a-InGaZnO4 cooled at a rate of 270 × 10¹² K/s, O atom (bonded to 1 In, 1 Ga and 1 Zn at 1.84 to 2.02 Å), defect-free, melt-quenched sample 7 | DFT-r2SCAN (remark: such values missed their lab check; a learned potential made the glass) | ¹⁷O NMR quadrupolar coupling parameter C_Q 5.03 MHz | quadrupolar asymmetry 0.31